Calculated properties

HISS gives hexagonal LaPdSn (P-62m) an average DOS within approximately ±0.2 eV of the Fermi level of 0.224 states/eV per atom. DFT (PBEsol) gives trigonal BaCa2RuFe2O9 (P3m1) a total magnetic moment per atom of 0.6 μ_B/atom. DFT (PBEsol) predicts that Sr3Zn11 (Immm) has an average DOS within approximately ±0.4 eV of the Fermi level of 0.411 states/eV per atom. TM gives Cd substituting for Al (site 1 of 3) in PtCuAl6 (Pmmm) (1 in 24) (remark: doubtful: the cell isn't fully relaxed) an average DOS within approximately ±0.4 eV of the Fermi level of 0.373 states/eV per atom.